Formula, Space group, System, Method, Remark, Result
CoCuIn3, P3m1, -, PET-OMat-S (machine-learned potential), -, elastic stiffness c44 40.07 GPa; ν_VRH 0.299; v_L (polycrystal) 4.016 km/s; shear sound speed (polycrystalline) 2.150 km/s; Debye temperature Θ_D from the average sound velocity 269.4 K
Hf5CB4, R-3m, -, MACE-MPA-0 (machine-learned potential), -, elastic stiffness c44 141.6 GPa; ν_VRH 0.280; v_L (polycrystal) 5.344 km/s; shear sound speed (polycrystalline) 2.955 km/s; Debye temperature Θ_D from the average sound velocity 407.1 K
LiInTe2, P3m1, -, PET-MAD-S 1.6 (machine-learned potential), -, elastic stiffness c44 5.15 GPa; ν_VRH 0.332; v_L (polycrystal) 2.736 km/s; shear sound speed (polycrystalline) 1.374 km/s; Debye temperature Θ_D from the average sound velocity 143.2 K
NaInTe2, I4/mcm, -, PET-OMAD-S+D3(BJ) (machine-learned potential), -, elastic stiffness c44 12.62 GPa; ν_VRH 0.322; v_L (polycrystal) 2.810 km/s; shear sound speed (polycrystalline) 1.441 km/s; Debye temperature Θ_D from the average sound velocity 158.9 K
Co3Pt2Ni3, P4mm, -, MACE-MPA-0 (machine-learned potential), -, elastic stiffness c44 134.3 GPa
PbSnSe2, R-3m, -, LDA, -, elastic stiffness c44 55.32 GPa; ν_VRH 0.249; v_L (polycrystal) 3.741 km/s; shear sound speed (polycrystalline) 2.164 km/s; Debye temperature Θ_D from the average sound velocity 240.3 K
Sc2ZnO4, R3m, -, SevenNet-l3i5 (machine-learned potential), -, elastic stiffness c44 53.93 GPa; ν_VRH 0.333; v_L (polycrystal) 7.359 km/s; shear sound speed (polycrystalline) 3.682 km/s; Debye temperature Θ_D from the average sound velocity 528.4 K
In3Ga5P8, P3m1, -, PET-MAD-S 1.6 (machine-learned potential), -, elastic stiffness c44 33.61 GPa; ν_VRH 0.264; empirically predicted hardness H_V 6.194 GPa; v_L (polycrystal) 5.399 km/s; shear sound speed (polycrystalline) 3.059 km/s; Debye temperature Θ_D from the average sound velocity 359.9 K
ZrTaW2Mo4, R-3m, -, EAM (force field), -, elastic stiffness c44 100.7 GPa
ZrW4C5, P-6m2, -, MACE-MPA-0 (machine-learned potential), -, elastic stiffness c44 143.5 GPa
TiMoRh3Co3, P-4m2, -, MACE-MPA-0 (machine-learned potential), -, elastic stiffness c44 138.3 GPa; ν_VRH 0.286; v_L (polycrystal) 6.266 km/s; shear sound speed (polycrystalline) 3.428 km/s; Debye temperature Θ_D from the average sound velocity 481.4 K
YSc2InN4, I-4m2, -, MACE-MPA-0 (machine-learned potential), -, elastic stiffness c44 131.3 GPa
HfAgSi2, P4/nmm, -, PET-OMAD-S (machine-learned potential), -, elastic stiffness c44 81.95 GPa
chalcopyrite magnesium silicon phosphide, I-42d, -, SevenNet-l3i5 (machine-learned potential), -, elastic stiffness c44 41.56 GPa; ν_VRH 0.318; v_L (polycrystal) 6.944 km/s; shear sound speed (polycrystalline) 3.589 km/s; Debye temperature Θ_D from the average sound velocity 432.1 K
Mg2Cd2Zn3Te7, R3m, -, SevenNet-0+D3(BJ) (machine-learned potential), -, elastic stiffness c44 9.82 GPa; ν_VRH 0.376; v_L (polycrystal) 3.379 km/s; shear sound speed (polycrystalline) 1.509 km/s; Debye temperature Θ_D from the average sound velocity 160.8 K
Ti4GaC2Bi, P-6m2, -, PET-OMat-S (machine-learned potential), -, elastic stiffness c44 65.50 GPa
CdHgZnTe3, P3m1, -, Stillinger-Weber (force field), -, elastic stiffness c44 14.52 GPa; ν_VRH 0.330; v_L (polycrystal) 3.261 km/s; shear sound speed (polycrystalline) 1.645 km/s; Debye temperature Θ_D from the average sound velocity 173.2 K
Pb3SnSeTe3, P4/mmm, -, PBE, -, elastic stiffness c44 14.56 GPa; ν_VRH 0.248; v_L (polycrystal) 3.151 km/s; shear sound speed (polycrystalline) 1.825 km/s; Debye temperature Θ_D from the average sound velocity 187.2 K
GeSSe, P3m1, -, LDA, -, elastic stiffness c44 11.63 GPa
TiMoN2, P4/mmm, -, PET-OMat-S (machine-learned potential), -, elastic stiffness c44 40.96 GPa; ν_VRH 0.363; v_L (polycrystal) 7.370 km/s; shear sound speed (polycrystalline) 3.414 km/s; Debye temperature Θ_D from the average sound velocity 534.0 K
Ba2BiNbO6, P4/mmm, -, MACE-MPA-0 (machine-learned potential), -, elastic stiffness c44 30.86 GPa; ν_VRH 0.297; v_L (polycrystal) 5.020 km/s; shear sound speed (polycrystalline) 2.697 km/s; Debye temperature Θ_D from the average sound velocity 353.0 K
NaCl-type scandium bismuthide, -, -, PBE, -, elastic stiffness c44 20.26 GPa; ν_VRH 0.278; v_L (polycrystal) 3.602 km/s; shear sound speed (polycrystalline) 1.998 km/s; Debye temperature Θ_D from the average sound velocity 219.7 K
Ag6InSn, P4/mmm, -, SevenNet-0 (machine-learned potential), -, elastic stiffness c44 11.08 GPa
L10 NiPt, -, -, PET-OMat-S (machine-learned potential), -, elastic stiffness c44 111.6 GPa; ν_VRH 0.323; v_L (polycrystal) 4.531 km/s; shear sound speed (polycrystalline) 2.316 km/s; Debye temperature Θ_D from the average sound velocity 325.9 K
KSn2AsBr2, P-6m2, -, PBEsol, doubtful, elastic stiffness c44 18.90 GPa; ν_VRH 0.318; v_L (polycrystal) 3.257 km/s; shear sound speed (polycrystalline) 1.681 km/s; Debye temperature Θ_D from the average sound velocity 180.5 K
CuCNTe, R3m, -, MACE-MPA-0 (machine-learned potential), -, elastic stiffness c44 9.33 GPa; ν_VRH 0.364; v_L (polycrystal) 3.805 km/s; shear sound speed (polycrystalline) 1.758 km/s; Debye temperature Θ_D from the average sound velocity 204.7 K
K3P, P63/mmc, on the lattice of K3As, PET-OMAD-S (machine-learned potential), -, elastic stiffness c44 4.27 GPa; ν_VRH 0.323; v_L (polycrystal) 3.118 km/s; shear sound speed (polycrystalline) 1.594 km/s; Debye temperature Θ_D from the average sound velocity 160.3 K
Hg3STe2, P3m1, -, Stillinger-Weber (force field), -, elastic stiffness c44 14.79 GPa; ν_VRH 0.351; v_L (polycrystal) 2.951 km/s; shear sound speed (polycrystalline) 1.413 km/s; Debye temperature Θ_D from the average sound velocity 151.4 K
Ir2GaSn, P-6m2, -, PET-OMAD-S (machine-learned potential), -, elastic stiffness c44 105.0 GPa; ν_VRH 0.391
TiW5N6, P-31m, -, PET-OMat-S (machine-learned potential), -, elastic stiffness c44 289.4 GPa
RuPdSn8, I-4c2, -, SevenNet-0 (machine-learned potential), -, elastic stiffness c44 7.22 GPa; ν_VRH 0.412; v_L (polycrystal) 2.980 km/s; shear sound speed (polycrystalline) 1.151 km/s; Debye temperature Θ_D from the average sound velocity 134.4 K
Mg3CdSnSiO8, R3m, -, MACE-MPA-0 (machine-learned potential), -, elastic stiffness c44 58.97 GPa; ν_VRH 0.316; v_L (polycrystal) 7.007 km/s; shear sound speed (polycrystalline) 3.632 km/s; Debye temperature Θ_D from the average sound velocity 536.9 K